Cu2Al5 (P63/mmc) by SevenNet-l3i5 (machine-learned potential) -> ΔEf -0.11 eV/atom